formula; symmetry; case; method; remark; result
InP(100)-(2×2), ending in P dimers with one H each; -; etch step *PH + HF(g) → F (on 2 In) + *PH-H (HF splitting its H-F bond), lateral cell area of 1.39 nm²; RPBE//r2SCAN+rVV10; not checked against measurements; "activation energy from the adsorbed state 0.64 eV; transition-state energy relative to the separated reactants 0.49 eV; E_a,rev 0.75 eV"
Ge atom occupying an Ti site in amorphous Ti42C17N41; -; averaged over the different sites; r²SCAN; "not checked against measurements; a learned potential made the glass; some hops end in hardly any well; sites were chosen for an easy hop of the host's atom"; migration barrier into a neighboring Ti vacancy 1.06 eV
gas-phase reaction SiH2Br2 → SiBr2 + H2; -; -; transition-state theory on PBE0-D3(BJ) with Lindemann falloff; the same calculation in ωB97M-V missed its lab check on main-group rates; log10 of the pressure-dependent rate constant in s⁻¹ at 300 °C and 100 Pa of N2 -12.0
otherwise Br-terminated Si(001)-(2×1); -; reaction Si2H6(g) → Si2H5* + H* (dissociative adsorption) at the two atoms of one dimer (bare Si and bare Si), 2.36 nm² slab cell; transition-state theory on r2SCAN+rVV10; this method missed its lab check on barriers; "log10 of the surface reaction rate constant in s⁻¹, starting from the adsorbed state, at 800 °C 11.6; log10 of the surface reaction rate constant in s⁻¹, starting from the adsorbed state, at 1000 °C 11.7"
dissociative electron capture by gaseous NiO(OH) to form the NiO⁻ anion and neutral OH; -; -; ωB97M-V//ωB97X-D3(BJ); "not checked against measurements; a ground state's spin is unsure"; thermochemical threshold at 0 K 2.11 eV
Gd-doped wurtzite Al0.75Sc0.25N with Gd on 8.33% of cation sites; -; no applied stress, one SQS realization with cell contents Al32Sc12Gd4N48, uniformly poled (one domain); r2SCAN+rVV10; this method missed its lab check; "piezoelectric charge coefficient (d33) 17.5 pm/V; piezoelectric charge coefficient (d31) -6.7 pm/V; piezoelectric charge coefficient (d15) -3.5 pm/V; d33,f (clamped film, along c) 10.09 pm/V"
gas-phase ion-pair formation e⁻ + Y(vinyl)Cl2 → YCl2⁺ + C2H3⁻ + e⁻; -; -; CCSD(T)//ωB97X-D3(BJ); not checked against measurements; thermochemical threshold at 0 K 9.51 eV
monoclinic hafnium oxide; #14; S_{O}–C_{O} center, charge -2, on the O site with 4 Hf at 2.14 to 2.25 Å and the O site with 3 Hf at 2.04 to 2.14 Å, atom: S with 5 Hf at 2.37 to 3.16 Å and 8 O at 2.68 to 3.03 Å, part of the defect; r2SCAN ΔSCF; such values missed their lab check, which had only other elements; "ΔE_B(S 2p) relative to S_O (q = 0) -0.40 eV; S 2p initial-state CLS vs. S_O (q = 0) -0.37 eV; final-state component of the S 2p CLS (vs. S_O with q = 0) -0.03 eV"
the reaction CH3CH* → CH3* + CH* on Si-terminated Mo3Si(110); -; -; rev-vdW-DF2; this method missed its lab check; forward activation barrier from the adsorbed reactant 1.32 eV
atomic N on NH-precovered Ru(0001) (5.9 NH/nm²); -; simulation cell of 1.02 nm² in the surface plane; rev-vdW-DF2; -; "adsorbate net charge from Bader charge analysis -0.87 e; adsorbate-induced work function change 0.15 eV; top harmonic vibrational frequency of the adsorbed species 568 cm^-1"
N(CH3)2* + H2O2* → HN(CH3)2* + OOH* on W(110); -; -; harmonic transition-state theory on rev-vdW-DF2; "this method missed its lab check on barriers; only an estimate, as no saddle converged; a reactant or product has no intact minimum"; log10 of the reverse rate constant in s⁻¹ at 300 °C, per site at unit coverages 6.5
cobalt disilicide (CoSi2); #225; solute Ti atoms, element-rich limits at μ_i = μ_i(pure element) or where a vacancy formation energy reaches zero, other compounds neglected; r²SCAN; not checked against measurements; "equilibrium interstitial diffusion activation energy Q in the Co-rich limit, measured from its lowest-energy site 3.24 eV; equilibrium interstitial diffusion activation energy Q in the Si-rich limit, measured from its lowest-energy site 3.24 eV"
hydrolysis of the Si–Br bond in SiH2(SiH3)–Br (a cluster model of halogen-etched silicon) in aqueous solution; -; neat H₂O, associative path, 3 added explicit H₂O; DLPNO-CCSD(T)/CBS//B3LYP-D4 plus ωB97M-V/SMD solvation; "this method missed its lab check; the change with temperature is unreliable; rough, as its top isn't a saddle"; "log10(k_Eyring/s⁻¹) per bond at 80 °C in pure water 7.8; log10(k_Eyring/s⁻¹) per bond at 160 °C in pure water 7.5"
a-In–Ga–Zn–O with cation ratio In:Ga:Zn = 4:1:1; -; "O atom (bonded to 3 In; 2.68 Å from the defect) at an O vacancy (charge 0; the missing O was bonded to 3 In; nearest metals In at 1.5 Å, In at 1.9 Å, In at 2.9 Å, In at 3.5 Å and In at 3.7 Å)"; r²SCAN; "such values missed their lab check; a learned potential made the glass; the structure isn't a minimum in HSE06"; "¹⁷O quadrupole coupling C_Q (eQV_zz/h) 4.57 MHz; quadrupolar asymmetry parameter η_Q 0.36"
N vacancy in a TaN(001)-electrode stack of amorphous HfO2 holding 4.8 more O per nm²; -; within the electrode, d = 4.4 Å from interface 1, site with 6 Ta bonds, 8.0×10¹³ cm^-2; r²SCAN; "one site in one model; not checked against measurements"; E_form (E_F = electrode Fermi level, μ referenced to molecular N2) 0.76 eV
SiF3 on Si-terminated NbSi2(10-12); -; -; rev-vdW-DF2; this method missed its lab check; formation energy w.r.t. HF(g) + SiH4(g) + H2(g) -4.42 eV
hawleyite (cadmium sulfide); -; Ru_{i} defect; r2SCAN with HSE06 band edges; "a lower state may be missing; a further charge may be stable"; q_min (lowest stable charge state) 0.00 e
gaseous chloromethane (CH3Cl); -; Cl atom (bonded to C), isolated molecule; r2SCAN+rVV10; -; d_Cl-C 1.78 angstrom
substitutional Sc on the Al site with a paired N vacancy at the 180° domain boundary on the (10-10) plane in wurtzite AlN; -; IDB* (zigzag) domain wall, total defect charge q = +1, defect at x, y, z = (0.333, 0.667, 0) and (0.333, 0.667, 0.5) in the non-polar parent phase cell, one per 93 Å² of wall area, no bowing or kinks during wall motion; r2SCAN on r2SCAN+rVV10 geometries; not checked against measurements; domain-wall motion barrier without the defect, for the same wall area 3.110 eV
amorphous Al2O3 bearing 7.2 OH groups per square nanometer; -; "surface O atom (bonded to H and 2 Al; donating an H bond to O; 2.5 Å below the adsorbate-free surface's top heavy atom) beside intact adsorbed WF6, areal coverage of 0.90 per square nanometer"; r2SCAN+rVV10; "one small patch, and a learned potential made the glass; the surface is metastable, as it has a lower form; a bond of the surface opens"; "d_O-H 1.01 angstrom; min. O-Al bond distance 1.79 angstrom; maximum O–Al bond length 1.80 angstrom; H···acceptor distance of the hydrogen bond donated to O 1.64 angstrom"
otherwise clean Si(001)-2×1 with one Sb atom in the nearest like top site not bonded to the site; -; reaction H* + H* → H2(g) (recombinative desorption) at neighbouring atoms of two dimers in one row (Si-H and Si-H), 2.36 nm² slab cell; transition-state theory on HSE06-D3(BJ)//r2SCAN+rVV10; "r2SCAN+rVV10 missed its lab check on barriers; a bare dimer is flat rather than buckled in some state"; "lg(k/s⁻¹) at 400 °C -2.4; lg(k/s⁻¹) at 600 °C 1.4; lg(k/s⁻¹) at 800 °C 3.8; lg(k/s⁻¹) at 1000 °C 5.4"
SiO2(101) surface (α-cristobalite) bearing 4.9 OH/nm² as single silanols; -; reaction O-H* + Hf(NEtMe)4 → O-Hf(NEtMe)3* + HNEtMe (first ligand exchange), 1.63 nm² slab cell; rev-vdW-DF2//r2SCAN+rVV10; "not checked against measurements; other bonds change too"; "reaction energy ΔE, separated reactants → separated products -2.38 eV; product-complex energy relative to the separated reactants (products adsorbed, not yet desorbed) -2.73 eV; E_des of the gaseous product 0.35 eV"
gaseous CuI2⁺; -; triplet, cation of: copper diiodide; ωB97M-V//ωB97X-D3(BJ); "the singlet is spin-contaminated, so the true gap is probably about twice this; a ground state's spin is unsure"; singlet–triplet electronic energy gap (E_S − E_T) 0.01 eV
amorphous InGaZnO4; -; "Ga atom (with a share of the trapped electrons; neighbours O at 1.85, 1.93 and 1.97 Å; nearest metal Zn at 2.42 Å; 1.53 Å from the defect) at an O vacancy (charge 0; the missing O was bonded to 1 Ga and 3 Zn; nearest metals Ga at 1.5 Å, Zn at 1.5 Å, Zn at 2.6 Å, Zn at 2.7 Å and Ga at 3.6 Å)"; r²SCAN; a learned potential made the glass; s-electron gain inside the atomic sphere vs. the same atom with no defect 0.11